When GeSiS3 (P2_1/c) is calculated with r2SCAN+rVV10 and r2SCAN, the ν of the strongest IR band is 457 1/cm, the intensity of the strongest infrared line is 496 km/mol, the total IR intensity is 2197 km/mol and the highest LO frequency of the IR-active modes is 626 1/cm.
We ran HSE06 + spin-orbit coupling on n-type carriers in Ag2HgSnSeS3 (Cm) and found that its Seebeck coefficient at 300 K and a carrier concentration of 1e+18 cm⁻³ is -228 μV/K, its Seebeck coefficient at 300 K and a carrier concentration of 1e+19 cm⁻³ is -81 μV/K and its Seebeck coefficient at 300 K and a carrier concentration of 1e+20 cm⁻³ is -24 μV/K.
We ran HSE06 + spin-orbit coupling on positive charge carriers (holes) in Na3In(PO4)2 (C2/m) and found that its maximum power factor per unit relaxation time (PF/τ) at 300 K is 7.2 ×10¹⁰ W/(m K² s), its maximum power factor per unit relaxation time (PF/τ) at 600 K is 17 ×10¹⁰ W/(m K² s) and its maximum power factor per unit relaxation time (PF/τ) at 900 K is 22 ×10¹⁰ W/(m K² s).
When AgMg2InS4 (Cm) is calculated with DFT-r2SCAN (remark: signs depend on the cell's orientation), the r31^el is 0.02 pm/V, the r62^el is -1.50 pm/V, the r23^el is -0.05 pm/V, the r53^el is 0.02 pm/V, the r11^el is -0.15 pm/V and the r21^el is -1.49 pm/V.
When AgMgRhF6 (P-31c) is calculated with DFT-r2SCAN, the √⟨u²⟩ per Cartesian component for Ag at 0 K is 0.046 angstrom, the √⟨u²⟩ per Cartesian component for Mg at 0 K is 0.054 angstrom, the √⟨u²⟩ per Cartesian component for Rh at 0 K is 0.037 angstrom and the √⟨u²⟩ per Cartesian component for F at 0 K is 0.065 angstrom.
We ran r2SCAN and HSE06 on Ag2SiF8 (C2/m) and found that its static relative permittivity is 6.5.
We ran DFT-r2SCAN on Ce3BeCrS7 (P63) (at 300 K) and found that its cubic anharmonic force as a percentage of the harmonic force at classical thermal displacements is 19, its % of heat-carrying phonon scattering from 4ph processes is 5 and its wave-like tunneling share of κL in percent is 8.
We ran r2SCAN+U on ScHfWO6 (P4_2nm) (remark: without LO-TO splitting) and found that its ω_max(Γ) is 828 1/cm.
When n-type carriers in YInSe2 (R-3m) is calculated with r2SCAN + spin-orbit coupling (remark: The undoped crystal's own electrons and holes change the coefficient by 10 μV/K or more up to 10¹⁸ per cm³ at 900 K, and the second set's often at heavier doping and lower temperature too. Those values hang on the gap, and on giving electrons and holes the same relaxation time. r2SCAN usually makes a gap too narrow. HSE06 gives these bands a gap of 1.15 eV), the Seebeck coefficient at 600 K and a carrier concentration of 1e+18 cm⁻³ is -721 μV/K, the Seebeck coefficient at 600 K and a carrier concentration of 1e+19 cm⁻³ is -523 μV/K, the Seebeck coefficient at 600 K and a carrier concentration of 1e+20 cm⁻³ is -327 μV/K and the Seebeck coefficient at 600 K and a carrier concentration of 1e+21 cm⁻³ is -146 μV/K.
We ran DFT-r2SCAN on Sc2CrTeO8 (Cmmm) and found that its vibrational contribution to the free energy at 50 K is 73 meV atom⁻¹, its vibrational contribution to the free energy at 100 K is 72 meV atom⁻¹, its vibrational contribution to the free energy at 200 K is 66 meV atom⁻¹, its vibrational contribution to the free energy at 298 K is 53 meV atom⁻¹, its vibrational contribution to the free energy at 600 K is -22 meV atom⁻¹ and its vibrational contribution to the free energy at 1000 K is -176 meV atom⁻¹.
We ran r2SCAN+rVV10 on CdZnTe2 (P3m1) (at 300 K) and found that its phonon frequency below which 50% of the heat is carried for a grain size of 100 nm is 42 1/cm and its phonon frequency below which 90% of the heat is carried for a grain size of 100 nm is 90 1/cm.
We ran DFT-r2SCAN on Ba2SrZr2O7 (I4/mmm) and found that its cell volume per atom is 15.8 Å3/atom.
We ran r2SCAN+rVV10 and r2SCAN on C3H9Cl3GaOP (Cc) (remark: signs depend on the cell's orientation) and found that its piezoelectric constant e11 is 0.15 C/m2, its piezoelectric constant e12 is 0.03 C/m2, its piezoelectric constant e13 is 0.00 C/m2, its piezoelectric constant e15 is -0.02 C/m2, its piezoelectric constant e24 is -0.07 C/m2 and its piezoelectric constant e26 is 0.03 C/m2.
When Ba3GaS4Br (Pnma) (at 300 K) is calculated with r2SCAN+rVV10, the cubic anharmonic force as a percentage of the harmonic force at classical thermal displacements is 20, the % of heat-carrying phonon scattering from 4ph processes is 11 and the wave-like tunneling share of κL in percent is 26.
We ran HSE06 + spin-orbit coupling on holes in In2S3 (R-3c) and found that its maximum power factor per unit relaxation time (PF/τ) at 300 K is 19 ×10¹⁰ W/(m K² s), its maximum power factor per unit relaxation time (PF/τ) at 600 K is 47 ×10¹⁰ W/(m K² s) and its maximum power factor per unit relaxation time (PF/τ) at 900 K is 68 ×10¹⁰ W/(m K² s).
When TaZn2 (P6_3/mmc) is calculated with DFT-r2SCAN, the orientation-averaged linear CTE (100 K) is 7.0 ppm/°C, the orientation-averaged linear CTE (200 K) is 9.6 ppm/°C, the orientation-averaged linear CTE (300 K) is 10.3 ppm/°C, the orientation-averaged linear CTE (400 K) is 10.5 ppm/°C, the orientation-averaged linear CTE (500 K) is 10.7 ppm/°C and the orientation-averaged linear CTE (700 K) is 10.8 ppm/°C.